HgCdS2 (No. 122) by r2SCAN+rVV10 → elastic constant C11 72.4 GPa, elastic constant C12 57.2 GPa, elastic constant C13 57.5 GPa, elastic constant C33 73.1 GPa, elastic constant C44 22.6 GPa, elastic constant C66 22.2 GPa
In3Si23 (Pm-3n) by DFT (r2SCAN) → In 5s orbital occupancy per atom 1.8, indium 5s band centre (filled states only, Fermi level at zero) -4.44 eV, In 5p orbital occupancy per atom 1.1, indium 5p band centre (filled states only, Fermi level at zero) -4.33 eV, Si 3p orbital occupancy per atom 2.8, silicon 3p band centre (filled states only, Fermi level at zero) -4.36 eV
MgFeZn (No. 74) by DFT (r2SCAN) → net magnetic moment μ 0.00 Bohr magnetons per atom
K3Ta3O6(BO3)2 (No. 189) by DFT (r2SCAN) → dE_g/dP 20.5 meV/GPa, calculated slope of E_g versus the natural logarithm of volume -3.39 eV, modulus of hydrostatic compression 166 GPa